Ru(Me-amd)2(CO)2 adsorbed on Ru(0001) precovered with 4.4 C2H5 per nm², 1.59 nm² cell, Me-amd: N,N'-dimethylacetamidinate by rev-vdW-DF2 (remark: the layer rearranges into a higher form than its reference, and a lower one may exist; the search may have missed a lower arrangement of the layer) → net Bader charge of the adsorbate -1.11 e, change in surface work function after adsorption -0.54 eV, upper end of the adsorbate's harmonic vibrational spectrum 3062 cm⁻¹
atomic H adsorbed on Rh(211) precovered with 1.7 acac per nm², 1.78 nm² cell, acac: acetylacetonate by rev-vdW-DF2 → net Bader charge of the adsorbate -0.18 e, change in surface work function after adsorption 0.03 eV, upper end of the adsorbate's harmonic vibrational spectrum 1303 cm⁻¹
Si2Cl6 adsorbed on Si-terminated IrSi(011) (axes b < a < c) precovered with 10.2 P per nm², 1.57 nm² cell by rev-vdW-DF2 → net Bader charge of the adsorbate -0.07 e, change in surface work function after adsorption 0.00 eV, upper end of the adsorbate's harmonic vibrational spectrum 576 cm⁻¹
H2O2(ads) on CO-precovered Mo(110) with a CO areal density of 12.5 × 10^14 cm⁻², 1.12 nm² cell by rev-vdW-DF2 → net Bader charge of the adsorbate 0.02 e, change in surface work function after adsorption -0.02 eV, upper end of the adsorbate's harmonic vibrational spectrum 3358 cm⁻¹